Computed values

single Ru adatom on 3% biaxially tensile-strained Au(111)
functional: DFT (PBEsol)
remark: not checked against measurements; the adatom is metastable, as it's lower once it enters or rearranges the surface; probably depends on the cell's size
barrier for exchange with a surface atom: 0.280 eV

Nb_1 on Al(100)
functional: DFT (PBEsol)
remark: the same calculation in r2SCAN+rVV10 missed its lab check on barriers; the adatom is metastable, as it's lower once it enters or rearranges the surface; functionals disagree on its spin
barrier for exchange with a surface atom: 0.141 eV

single ruthenium adatom on one pseudomorphic layer of Ru on Ta(110)
functional: RPBE
remark: not checked against measurements; the adatom is partly embedded, or the surface buckles under it; the clean slab's structure differs between functionals; the added element's arrangement is assumed
barrier for exchange with a surface atom: 0.443 eV

W monomer on Cu(100) with a quarter of the first-layer atoms replaced by Ni
functional: RPBE
remark: not checked against measurements; probably depends on the cell's size; functionals disagree on its spin; the added element's arrangement is assumed
barrier for exchange with a surface atom: 0.378 eV